Simulation summary

Crystal  Space group  Case  Theory  Surface energy γ [J m-2]
Cs$_2$Au$_3$  Immm, orthorhombic  (100) surface  r²SCAN  0.2